DFT results

Q: What does DFT-PBE give for a neutral vacancy on the nitrogen sublattice (site 2 of 4) in GaN4Y3 (space group P3m1, no. 156) (32-atom cell, from the pure elements)?
A: The formation enthalpy is 2.3 eV.

Q: What does DFT-PBEsol give for a neutral B interstitial in NaGa4 (space group I4/mmm) (25-atom cell, Ga-rich) (remark: doubtful)?
A: The formation enthalpy is 2.9 eV.